Y6ZnCdN2 (Pmma), 2 + 2 superlattice by r2SCAN meta-GGA → formation energy -0.85 eV/atom
Ba1 Hg1 Sn1 Sr1 (P4/mmm, #123), superlattice with a 1 + 1 repeat by AM05 (remark: doubtful: it includes the strain energy of another functional's geometry) → formation energy -0.60 eV/atom
La1 N1 Ni1 Sn1 (P4/nmm, #129) by r2SCAN meta-GGA → formation energy -0.75 eV/atom
Ba1 Ge1 Pd1 Ru1 Si1 (C222, #21), superlattice with a 1 + 1 repeat by rMS-RPBEl → formation energy -0.61 eV/atom
Co1 Mo4 Ni1 Rh2 (P2_1/m, #11), superlattice with a 2 + 2 repeat by r2SCAN meta-GGA → formation energy -0.04 eV/atom
Co1 Mn1 Sn1 Zr1 (F-43m, #216) by rev-vdW-DF2 (remark: doubtful: it includes the strain energy of another functional's geometry) → formation energy -0.25 eV/atom
ordered Mo0.5W0.5CrNi (Pmma, #51), superlattice with a 2 + 2 repeat by DFT (PBEsol) → formation energy 0.02 eV/atom
Ge1 Hf1 Ti1 (P4/nbm, #125), superlattice with a 2 + 2 repeat by r2SCAN meta-GGA → formation energy -0.65 eV/atom